According to HISS, interstitial B atom in the vicinity of the SiO$_{2}$/Si$_{3}$N$_{4}$ interface (1.1 Å into the amorphous Si3N4 from interface 2, bonded to 1 N + 2 O at charge +3, bonded to 1 N + 1 O + 1 Si at charge -1) (remark: one site in one model; a metastable level in HSE06; includes a wider rearrangement of the stack; the same calculation in HSE06 missed its lab check) has a (+1/0) charge transition level above the VBM of amorphous Si$_{3}$N$_{4}$ of 3.36 eV.

According to HSE06 hybrid DFT, near-interfacial H_i defect in an a-Al$_{2}$O$_{3}$/a-Si$_{3}$N$_{4}$ stack (d = 4.0 Å from interface 2 into a-Si$_{3}$N$_{4}$, bonding: 1 N (q = +1), 1 N (q = -1)) (remark: one site in one model; a metastable level; the H stays a proton, with its electrons on the stack's own atoms; this method missed its lab check) has a (0/-1) charge transition level above the VBM of amorphous Si$_{3}$N$_{4}$ of 0.48 eV, a (0/-1) charge transition level below the CBM of amorphous Si$_{3}$N$_{4}$ of 3.97 eV, a (0/-1) charge transition level above the VBM of amorphous Al$_{2}$O$_{3}$ of 2.60 eV and a (0/-1) charge transition level below the CBM of amorphous Al$_{2}$O$_{3}$ of 2.83 eV.